crystal, space group, case, theory, computed minimum vertical band gap [eV], measured
beta-N₄Si₃, #176, sheared by +0.75% between the [11-20] and [1-100] axes, HSE06@PBE, 5.958, "unstrained N4Si3 (c (cubic), Fd-3m): band gap 4.8 eV"
MgO₂Sn, #11, -, HSE06@PBE, 3.170, -
BeO, #136, +2% biaxial strain parallel to (001), PBEsol+D3, 6.833, "unstrained BeO (P63mc): band gap 10.5 eV (300 K, average over anisotropy)"
As₂Ga₃P, #156, -, LDA, 0.792, -
ordered Ge₀.₂₅Si₀.₇₅, #156, -, r2SCAN, 1.048, -
BaCa2PAs, P4mm, -, GW (G0W0 from PBE), 2.620, -
Mo₂S₃Te₅W₂, #6, +0.75% uniaxial deformation along [100], optB88-vdW, 0.712, -
ordered W₀.₂₅Mo₀.₇₅S₂, #187, -, PBE0@PBE, 2.757, -